Computed values

DFT-LDA run on gallium nitride (GaN) (P63/mmc) (remark: doubtful) finished: direction-averaged hole mass m_h (harmonic mean) = 1.556 mₑ [experiment: GaN (wurtzite, P63mc): hole mass = 0.8 m_e]
HSE06+D3(BJ) run on Mg5S3SeTe (Imm2) finished: computed band gap = 2.7 eV